{"compound": "bcc Mo Σ9 (221)[1-10] symmetrical tilt grain boundary containing Sn", "system": "segregant areal density 1.12 nm^-2", "method": "DFT (PBEsol)", "remark": "the same calculation in r2SCAN missed its lab check", "segregation energy at the most stable site, relative to the most stable site in bulk Mo (negative = bound) [eV]": -1.14}